First-principles data

The etch step (*Si)(*SiH)SiF2 + HF(g) → (*SiH)SiF3 + *SiH (HF breaking the Si-Si back bond; once the site has reacted with 1 HF) on (110)-oriented silicon in which every top surface atom carries one H atom (1.25 nm² supercell) was studied in r2SCAN+rVV10, where its Si-F distance at the transition state (a bond that the reaction forms) equals 1.94 Å, its Si-H distance at the transition state (a bond that the reaction forms) equals 1.99 Å, its fluorine–hydrogen separation in the transition state for the bond that breaks equals 1.04 Å, its TS bond distance of the Si–Si bond cleaved in the reaction equals 2.88 Å and its lower limit on the imaginary-mode frequency νi at the saddle point equals 367 1/cm.

The etch step (*O)3Si(OH) + HF(g) → (*O)2SiF(OH) + *OH (HF breaking the Si-O back bond) on amorphous SiO2 with 4.1 OH per nm² (at a site where one Si atom starts bonded to O at 1.59, O at 1.61, O at 1.64, O at 1.65 Å, 1.45 nm² cell) was studied in r2SCAN+rVV10 (remark: one patch of a glass that a learned potential made; one site of one small amorphous model; the surface is metastable, as it has a lower form), where its silicon-fluorine distance in the transition-state geometry, for the bond that forms equals 1.96 Å, its oxygen-hydrogen distance in the transition-state geometry, for the bond that forms equals 1.14 Å, its fluorine-hydrogen distance in the transition-state geometry, for the bond that breaks equals 1.23 Å, its silicon-oxygen distance in the transition-state geometry, for the bond that breaks equals 1.74 Å and its lower bound on the imaginary frequency of the first-order saddle point equals 776 1/cm.